Simulation summary

tetragonal RuTi₂Sr₃O₉ in No. 123 by DFT-r2SCAN -> net moment 0.13 μB per atom
monoclinic NiMnP₂S₆ in No. 5 by r2SCAN+rVV10 -> net moment 0.30 μB per atom
MnPtNiIn in F-43m by revPBE -> net moment 1.06 μB per atom
tetragonal MoCeBa₂S₆ in No. 123 by LAK (remark: doubtful) -> net moment 0.20 μB per atom
Ni7Pt in Fm-3m by DFT-PBEsol -> net moment 0.60 μB per atom
MnP-type FeAs in Pnma, at 5 GPa by DFT-r2SCAN -> net moment 0.00 μB per atom
H4MnO2BrCl in Cm, +1% uniaxial strain along [010] by DFT-r2SCAN -> net moment 0.56 μB per atom
rhombohedral Mn₃Cu₂SbO₈ in No. 166 by DFT-r2SCAN -> net moment 0.86 μB per atom
Ni2Ag3 in P-3m1 by DFT-PBE -> net moment 0.05 μB per atom
Ni3Fe in R-3m, at 3 GPa by WC -> net moment 1.09 μB per atom [experiment: Ni3Fe (Cu3Au type, Pm-3m) at ambient pressure: saturation moment per atom = 1.2 μB (0 K, ordered state)]
orthorhombic CoFeF₄ in No. 65, -0.8% uniaxial strain along [010] by DFT-HSE06 -> net moment 0.17 μB per atom
tetragonal SnRuSr₂O₆ in No. 124 by DFT-PBE -> net moment 0.21 μB per atom